Calculated properties

In₃Se₃S (P3̄m1, #164) was studied in HSE06, where its computed band gap equals 0.60 eV.
Within r2SCAN+rVV10, V₂P₄S₁₃ (P1̄, #2) is found to have a formation energy from the elements of -0.52 eV atom⁻¹.
Ca4Fe14O25 (R32) was studied in r2SCAN+U, where its incompressibility equals 160 GPa.
Nb₂ReNi₉ (C2/m, #12) was studied in r2SCAN, where its incompressibility equals 246 GPa.